{"compound": "W2Ga2Al7", "system": "(010) film, about 12 Å thick (on the ordered crystal's own axes)", "method": "hybrid DFT (HSE06)", "electron work function [eV]": 3.98}
{"compound": "PtGeTe", "space_group": "#198", "system": "(001)-oriented surface, 15.6 Å thick film", "method": "DFT (PBEsol)", "electron work function [eV]": 4.78}
{"compound": "PtPdCo6Ti8", "space_group": "#10", "method": "MACE-MPA-0 (machine-learned potential)", "ΔEf [eV/atom]": -0.43}
{"compound": "Sn2Mg2Sr", "space_group": "#129", "system": "neutral magnesium vacancy defect (VMg) (4-fold site), relative to the pure elements, supercell of 30 atoms", "method": "MACE-MPA-0 (machine-learned potential)", "formation enthalpy [eV]": 1.27}
{"compound": "V2CoS4", "space_group": "#12", "method": "DFT (r2SCAN)", "average volume per atom [Å3/atom]": 14.3}
{"compound": "Sb2S3", "space_group": "#2", "system": "bromine incorporated on the sulfur sublattice (BrS) (site 1 of 6), substituted fraction x = 1/24", "method": "DFT (LDA)", "remark": "doubtful: it includes the strain energy of another functional's geometry", "ΔE_sub [eV]": 0.10}
{"compound": "La5Mg6Sr", "system": "thin film exposing the (001) face, parent-cubic {110} orientation, with a thickness of about 8 Å", "method": "hybrid DFT (HSE06)", "remark": "doubtful", "density of states within about 0.2 eV of the Fermi energy [states/eV per atom]": 1.066}
{"compound": "PdTe5", "space_group": "#10", "system": "lead incorporated on the palladium sublattice (PbPd), substituted fraction x = 1/4", "method": "r2SCAN+rVV10", "remark": "doubtful: it includes the strain energy of another functional's geometry", "ΔE_sub [eV]": 0.91}
{"compound": "Al4PtRh3", "space_group": "#123", "method": "DFT (r2SCAN)", "a-axis length [Å]": 2.938, "unit-cell edge length c [Å]": 12.54}
{"compound": "HfMgO3", "space_group": "#148", "system": "neutral magnesium vacancy defect (VMg), relative to the pure elements, supercell of 70 atoms", "method": "r2SCAN+D3(BJ)-ATM", "formation enthalpy [eV]": 10.15}
{"compound": "Al2Ga3N2As3", "space_group": "#8", "system": "neutral arsenic self-interstitial (As_i), relative to the pure elements, supercell of 40 atoms", "method": "MACE-MPA-0 (machine-learned potential)", "formation enthalpy [eV]": 1.92}
{"compound": "VAgK2S4", "space_group": "#15", "system": "neutral sulfur self-interstitial (S_i), cell size N_atoms = 32", "method": "DFT (r2SCAN)", "calculated largest energy gap near the Fermi level [eV]": 1.093, "calculated energy of the lowest unoccupied state relative to the highest occupied state [eV]": 1.093}
{"compound": "ZrI3", "space_group": "#193", "system": "tellurium incorporated on the iodine sublattice (TeI), 16.7% Te doping", "method": "rVV10", "remark": "doubtful", "net magnetic moment of the simulation cell (spin only) [Bohr magnetons]": 0.500, "largest atomic spin magnetic moment [Bohr magnetons]": 0.146}
{"compound": "Ti5MoCo4", "space_group": "P4/mmm", "system": "neutral Ti vacancy (site 2 of 3), 40-atom cell", "method": "hybrid DFT (HSE06)", "density of states within about 0.4 eV of the Fermi energy [states/eV per atom]": 0.653}
{"compound": "Sc2Te3", "space_group": "R-3", "method": "DFT (PBEsol)", "remark": "doubtful: the gap is so narrow that the bands may be inverted", "hole effective mass (harmonic mean over directions) [m₀]": 0.176}
{"compound": "Ni2MnS6", "space_group": "#12", "method": "MS1", "largest atomic spin magnetic moment [Bohr magnetons]": 2.931}
{"compound": "RhFrF6", "space_group": "#148", "system": "oxygen incorporated on the fluorine sublattice (OF), substituted fraction x = 1/18", "method": "DFT (r2SCAN)", "ΔE_sub [eV]": 2.09}
{"compound": "Zn2Sc2O5", "space_group": "#164", "system": "(10-10)-oriented surface, 5.5 Å thick film", "method": "r2SCAN+D3(BJ)-ATM", "specific surface energy [J/m²]": 1.07}
{"compound": "CoNi2Cu3Al6", "space_group": "Cmmm", "system": "neutral Al vacancy (14-fold site), 24-atom cell", "method": "hybrid DFT (HSE06)", "density of states within about 0.4 eV of the Fermi energy [states/eV per atom]": 0.259, "spin polarization near EF [%]": -9.69, "net magnetic moment of the simulation cell (spin only) [Bohr magnetons]": 2.945, "largest atomic spin magnetic moment [Bohr magnetons]": 1.520}
{"compound": "Cd4ZnSTe4", "space_group": "Imm2", "method": "DFT (PBEsol)", "calculated band-gap energy [eV]": 0.58}
{"compound": "aluminate sodalite Al6Sr4O12S", "system": "germanium incorporated on the aluminum sublattice (GeAl), substituted fraction x = 1/12", "method": "MS0", "remark": "doubtful: it includes the strain energy of another functional's geometry", "ΔE_sub [eV]": 5.93}
{"compound": "ZnNi2La2", "space_group": "#12", "method": "DFT (PBEsol)", "a-axis length [Å]": 6.915, "lattice constant b [Å]": 8.366, "unit-cell edge length c [Å]": 4.323, "crystallographic density Dx [g/cc]": 7.824, "mean distance to the closest neighbouring atom [Å]": 2.685, "Ni–neighbour distance averaged over the 10 closest atoms [Å]": 2.839}
{"compound": "NiCsC2N2Br", "space_group": "#139", "system": "neutral nickel on the bromine site (NiBr), relative to the pure elements, supercell of 28 atoms", "method": "BEEF-vdW", "formation enthalpy [eV]": 4.98}
{"compound": "InSrClBr2", "space_group": "#11", "system": "(010)-oriented surface, 9.4 Å thick film", "method": "r2SCAN+SOC", "VBM depth below vacuum [eV]": 5.91}
{"compound": "Al2Pt7CaSr2", "space_group": "#12", "system": "germanium incorporated on the aluminum sublattice (GeAl), substituted fraction x = 1/6", "method": "OFR2", "density of states within about 0.4 eV of the Fermi energy [states/eV per atom]": 0.385}
{"compound": "Zn2Pt3Mg3", "space_group": "#193", "system": "gallium incorporated on the zinc sublattice (GaZn), substituted fraction x = 1/8", "method": "hybrid DFT (HSE06)", "density of states within about 0.4 eV of the Fermi energy [states/eV per atom]": 0.313}
{"compound": "InAl5PAs5", "space_group": "#146", "method": "DFT (PBEsol)", "remark": "doubtful", "me* [m₀]": 0.31}
{"compound": "InSiO3", "space_group": "#162", "method": "SevenNet-l3i5 (machine-learned potential)", "average volume per atom [Å3/atom]": 13.7}
{"compound": "NaAg3HfS4", "space_group": "P-43m", "system": "Ca substituting for Na, 1 in 4", "method": "DFT (r2SCAN)", "ΔE_sub [eV]": -0.07}
{"compound": "Al5InSrBa4", "space_group": "#187", "system": "lanthanum incorporated on the barium sublattice (LaBa) (14-fold site), substituted fraction x = 1/12", "method": "DFT (r2SCAN)", "remark": "doubtful", "ΔE_sub [eV]": -0.53}
{"compound": "AlGaCaS4", "space_group": "#15", "system": "cobalt incorporated on the gallium sublattice (CoGa), substituted fraction x = 1/6", "method": "MACE-MPA-0 (machine-learned potential)", "ΔE_sub [eV]": 1.77}
{"compound": "Al2Pd2Mg", "space_group": "#2", "method": "DFT (PBEsol)", "calculated band-gap energy [eV]": 0.00}